formula & space group & method & calculated band gap [eV] \\
\hline
Tl₂Hf₃CN & No. 11 & r²SCAN & 0.00 \\
AlGdLi$_2$Nb$_{20}$O$_{32}$ & No. 1 & HSE & 1.12 \\
As$_6$GaIn$_5$Te$_6$Zn$_6$ & No. 1 & HSE & 1.29 \\
Bi23CuAl8O48 & P1 & r2SCANh & 1.68 \\